DFT results

orthorhombic Fe2YNaC4 (Amm2, No. 38) was studied in r2SCAN, where its largest atomic moment equals 2.16 μB, its magnetisation equals 0.48 T, its size of the spin polarisation at Fermi level equals 62 % and its lead of parallel spins over the best other order equals 6 meV per magnetic atom.
The (0001) facet of hexagonal Mn3Si (trimanganese silicide) (P63/mmc, No. 194) was studied in r2SCAN, where its surface energy equals 1.59 J/m2.
Bi2O3 (R3) was studied in DD-r2SCANH with spin-orbit coupling, where its excess of the least direct gap over the band gap by DD-r2SCANH equals 0.00 eV.
triclinic MoGe2P6 (P-1, No. 2) was studied in r2SCAN+rVV10, where its net moment equals 0.00 μB/atom.
Within r2SCAN+rVV10, Mg2HfSnN4 (I-4) is found to have a density of 6.01 g/cm³ and a cohesive energy of 5.14 eV/atom.
Within r2SCAN, cubic TiHfSrBaO6 (F-43m, No. 216) is found to have a volume of 13.3 Å³/atom.
Within r2SCAN, Ca4IrAlSi2 (I4/mcm) is found to have a density of 4.05 g/cm³, an energy above competing phases of 208 meV/atom, a cohesive energy of 4.02 eV/atom and a states at Fermi level of 0.27 per eV per atom.
Within r2SCAN, Ba2MoSnAs4 (Pnma) is found to have a net moment of 0.00 μB/atom.
Ti3V10O16 (Pm-3n) was studied in r2SCAN+U, where its volume equals 10.2 Å³/atom.
Within r2SCAN, tetragonal Li7SbSe2 (I4/mmm, No. 139) is found to have a density of 3.05 g/cm³, an energy above competing phases of 28 meV/atom and a cohesive energy of 2.99 eV/atom.
Within PBEsol+DMFT at 600 K with a fixed double counting, paramagnetic, tetragonal PtCoFe6 (P4/mmm, No. 123) (double counting: fixed, bands: pbesol, kelvin: 600) is found to have a paramagnet's gap by DMFT of 0.0 eV, a paramagnet's largest lasting local moment along one axis by DMFT of 2.32 μB and a largest instantaneous local moment along one axis by DMFT of 2.63 μB.
Within r2SCAN, chalcopyrite BeSiP2 (110) is found to have a surface energy of 1.21 J/m2.